First-principles data

- ordered Ga0.4Al0.6N (R3m): DFT-PBEsol volume per atom 10.8 A^3/atom
- Sn3ZrBa4O12 (Im-3m): rigid-ion Morse (force field) volume per atom 14.2 A^3/atom
- ZnCd4SeS4 (Cm), [010] axis strained uniaxially by +1.2%: DFT-PBEsol volume per atom 24.1 A^3/atom
- ordered Ga0.8Al0.2As (I-4m2): GFN1-xTB (tight binding) volume per atom 23.5 A^3/atom
- TiGe3O8 (Immm): PET-OMat-S (machine-learned potential) volume per atom 10.0 A^3/atom
- BiAgF4 (Cmmm): SevenNet-l3i5 (machine-learned potential) volume per atom 19.3 A^3/atom
- MoSSe (P63mc): MACE-MPA-0+D3(BJ) (machine-learned potential) volume per atom 18.8 A^3/atom
- Ge4Si5C5 (Cm): PET-OMat-S (machine-learned potential) volume per atom 13.8 A^3/atom
- ReW3Ta2 (Cmm2): DFT-PBEsol volume per atom 16.1 A^3/atom
- Sn2CdMgO6 (Cm), [100] axis strained uniaxially by -1%: PET-OMat-S+D3(BJ) (machine-learned potential) volume per atom 13.1 A^3/atom
- Nb2TiN3 (C2/m), biaxially strained by +1.5% in the (001) plane: SevenNet-l3i5 (machine-learned potential) volume per atom 10.7 A^3/atom
- Na2Nb3S6 (R32), +2% uniaxial strain along [0001]: PET-MAD-S 1.6 (machine-learned potential) volume per atom 20.0 A^3/atom
- vacancy-ordered double perovskite rubidium hexabromostannate, biaxially strained by -0.75% in the (001) plane: CHGNet 0.3.0+D3(BJ) (machine-learned potential) volume per atom 33.6 A^3/atom
- PbSi5Ge6 (Cm): WC volume per atom 23.2 A^3/atom
- InScY6N8 (R-3m): PET-OMat-S (machine-learned potential) volume per atom 14.1 A^3/atom
- TiSrO2 (R3m): MACE-MPA-0 (machine-learned potential) volume per atom 16.7 A^3/atom